MgPo [F-43m] by r2SCAN+rVV10 shifted to the HSE06 gap -> refractive index in the long-wavelength limit 2.50, ε<sub>inf</sub> 6.26, 589 nm refractive index 2.82, direct absorption onset at α = 1 μm⁻¹ 1.91 eV, calculated absorption edge offset above E<sub>g</sub> 0.03 eV, direct absorption onset at α = 10 μm⁻¹ 3.20 eV
CuCd(SeO<sub>3</sub>)<sub>2</sub> [P2<sub>1</sub>/c] by r2SCAN shifted to the HSE06 gap -> refractive index in the long-wavelength limit 1.86, ε<sub>inf</sub> 3.45, 589 nm refractive index 1.89, long-wavelength refractive-index anisotropy 0.088, double refraction for 589 nm light 0.094, V-number 35
PbNiUO<sub>6</sub> [P312] by r2SCAN+U shifted to the HSE06 gap -> refractive index in the long-wavelength limit 2.36, ε<sub>inf</sub> 5.58, 589 nm refractive index 2.53, long-wavelength refractive-index anisotropy 0.078, double refraction for 589 nm light 0.076, direct absorption onset at α = 1 μm⁻¹ 2.50 eV
TlAuPaTe3 [P21/m] by r2SCAN+rVV10 shifted to the HSE06 gap -> refractive index in the long-wavelength limit 3.23, ε<sub>inf</sub> 10.4, 589 nm refractive index 3.92, long-wavelength refractive-index anisotropy 0.283, double refraction for 589 nm light 0.620, direct absorption onset at α = 1 μm⁻¹ 1.17 eV